harmonic transition-state theory on rev-vdW-DF2 run on the reaction HCOO* → CO2* + H* on Ru(10-11) (remark: this method missed its lab check on barriers) finished: log10 k_f(200 °C) in s⁻¹ = 8.0, log10 k_f(300 °C) in s⁻¹ = 8.8, log10 k_f(400 °C) in s⁻¹ = 9.3, log10 of the reverse reaction rate per site in s⁻¹ at unit coverages and 300 °C = 7.3
r2SCAN meta-GGA run on GaAs (space group F-43m), [100] tensile deformation with full transverse and shear relaxation finished: true stress in tension at 30% strain = 20.9 GPa, true stress in tension at 32.5% strain = 21.0 GPa, true stress in tension at 35% strain = 20.4 GPa
r2SCAN with HSE06 band edges run on β-Ga2O3, W interstitial (remark: a lower state may be missing; an unsure finite-size correction) finished: zero-phonon line for hole capture in charge state +4 = 2.15 eV, Franck–Condon shift for hole capture at charge +4 = 0.91 eV, average phonon energy ⟨ħω⟩ for hole trapping at a defect of charge +4 = 76 meV, lower bound on the Huang–Rhys factor S for hole capture in charge state +4 = 11.8, classical barrier ΔE_b for non-radiative hole capture in the +4 charge state = 0.43 eV, spectral width of the emission at T = 300 K (h⁺ capture, initial q = +4) = 0.65 eV
ωB97M-V//ωB97X-D3(BJ) run on gaseous TaCl3(OtBu), name: (tert-butoxo)trichlorotantalum finished: positive-ion energy change on relaxing from the neutral's geometry = -0.88 eV
PBEsol at r2SCAN's lattice run on α-quartz SiO2 (space group P3221), interstitial C, charge -1, C1 symmetry, local vibrational mode: the highest of 2, mainly a stretch of O-C (remark: its lab check passed, but had no case like this) finished: ν_harm = 1315 1/cm
PBE0-D3(BJ) run on gaseous Ti(C5Me5)Et3 finished: permanent electric dipole moment = 1.97 D, HOMO energy, E_HOMO = -6.31 eV, calculated HOMO/LUMO gap, ΔE_H-L = 5.35 eV, vibrational zero-point energy = 1088.2 kJ mol⁻¹, standard absolute molar entropy, 298 K = 678 J/(mol K), harmonic wavenumber of the strongest infrared band = 3042 1/cm
HSE06 (relaxed in HSE06) + transition-state theory with r2SCAN prefactors run on O-site vacancy in a low-density amorphous InGaZnO4 model (5.24 g/cm³), 168-atom supercell, sample 4 (remark: a learned potential made the glass; not checked against measurements) finished: Arrhenius activation energy of the defect diffusivity (q = +2, 100–400 °C) = 1.68 eV, log10 of the Arrhenius prefactor of the diffusivity in cm²/s for charge +2 between 100 and 400 °C = -2.8
r2SCAN on HSE06 geometries run on monoclinic HfO2 (space group P21/c), W on Hf's site, charge -2, spin 1, about C1 symmetry, nucleus: O with 2 Hf at 2.01 to 2.04 Å and 1 W at 2.05 Å, 2.05 Å from the atom with the most spin (remark: this charge is never the stable one; in a test radical the isotropic part was over 25% off the all-electron value) finished: isotropic hyperfine interaction with the oxygen-17 nucleus = -7.07 MHz, electron–nuclear dipolar coupling constant T for ¹⁷O (A∥ = A_iso + 2T) = 3.43 MHz
ωB97M(2)//PBE0-D3(BJ) run on the gas-phase reaction GeI4 + H2S → GeI3(SH) + HI (remark: not checked against measurements; the barrier from the reactants' complex may be much higher) finished: Δ‡H (one step, 298 K, from separated reactants) = 138.9 kJ mol⁻¹
rev-vdW-DF2 run on NHNH/β-Mo2N(001) (mixed Mo/N termination) finished: ΔZPE of adsorption = 0.08 eV, adsorbate net charge from Bader charge analysis = -0.90 e, ΔΦ_ads at an area of 1.08 nm² per adsorbate = -0.41 eV, highest adsorbate normal-mode frequency (harmonic approximation) = 3338 1/cm
rev-vdW-DF2 run on otherwise hydrogen-terminated Si(110) surface, band of the Si-H stretch of SiH bonded to Ge and two Si (one mode per cell) at the reacting site after the step Si2H6(g) → Si2H5* + H* (at two bonded surface atoms (bare Ge and bare Ge)), slab model with a cell area of 1.3 nm² (remark: not checked against measurements; the product may have lower forms) finished: infrared intensity per cell for polarization perpendicular to the surface = 3.9 km/mol
optB86b-vdW on r2SCAN geometries run on RuAl (space group Pm-3m), Zn diffusion via vacancies, substitutional on the Ru site, paired with V_Ru (remark: not checked against measurements; an upper bound; activation energies built on it missed their lab check) finished: 3D migration barrier = 2.34 eV, highest saddle-point energy for solute jumps, relative to the most stable solute–vacancy pair = 1.83 eV
r2SCAN + harmonic transition-state theory run on threefold-coordinated As with a dangling bond (bonded to one Al, one Ga and one In) near the interface of Al2O3 on As-terminated (001) In0.5Ga0.5As, 1.1 Å into the In0.5Ga0.5As from interface 1, the upper As-terminated (001) face of In0.5Ga0.5As against Al2O3, total charge 0, reaction: As-H → bare As + H on a nearby anion (remark: one path at one site in one model; only H's modes are counted; no tunnelling; not checked against measurements) finished: factor by which the forward reaction is faster with hydrogen than with deuterium at 125 °C = 2.2, factor by which the forward reaction is faster with hydrogen than with deuterium at 400 °C = 1.7
optB88-vdW//rev-vdW-DF2 run on AlClF(ads) → AlF(ads) + Cl(ads) on CoAl(110) with mixed Al/Co termination (remark: this method puts whole depositions too far uphill) finished: ΔE_rxn (species adsorbed separately) = -0.24 eV
TASK on r2SCAN+rVV10 geometries run on tetragonal (P4mm) PbTiO3(001) sandwiched between short-circuited Ir(001) electrodes, 17 cation planes thick, ending in PbO, fcc Ir strained to fit the film, abrupt single-domain model (remark: the same calculation in r2SCAN+rVV10 missed its lab check; includes any change in the interface's bonding) finished: electron barrier change ΔΦ_n upon polarization switching (away from the electrode minus toward it) = -0.16 eV
r2SCAN+rVV10 run on AlN:Mg,O (rock salt, Mg cation fraction 8.33%, O anion fraction 8.33%), fully relaxed, single Al44Mg4N44O4 SQS finished: cell volume normalised by the number of cation sites = 16.63 Å3